| Compound | Space group | Case | Method | Average nearest-neighbor distance ⟨d_NN⟩ [Å] | Slab thickness d between the centres of the outermost atoms [Å] | Smallest interatomic separation [Å] |
|---|---|---|---|---|---|---|
| TiNbMo2(0 1 0) | Imm2 | 8.8-Å-thick slab | PBEsol | 2.619 | 6.574 | 2.580 |
| AsP(11-20) | R3m | 5.4-Å-thick slab | PBEsol | 2.275 | 3.419 | 2.178 |
| HgZnSe2(11-20) | P3m1 | 8.3-Å-thick slab | PBEsol | 2.453 | 6.949 | 2.377 |
| rock-salt PbSe | Fm-3m | (001) surface, 12.4 Å film | PBE | 2.892 | 9.248 | 2.879 |
| HfZr(11-20) | P-6m2 | 6.4-Å-thick slab | PBE | 3.019 | 4.528 | 3.019 |
| HfTiS4(0 1 0) | Cmmm | 4.2-Å-thick slab | r2SCAN | 2.430 | 3.461 | 2.372 |
| zinc blende InBi(1 1 0) | - | 7.1-Å-thick slab | PBEsol | 2.910 | 5.315 | 2.908 |
| Ga2Al2GeO8(0 0 1) | C2/m | 15.2-Å-thick slab | PBEsol | 1.825 | 14.60 | 1.742 |